DFT results

Bi2SrO6 (space group P-31m) (P = 5 GPa) was studied in HSE06, where its theoretical smallest direct gap equals 3.163 eV and its hole mass (harmonic mean over directions) equals 4.052 m_e.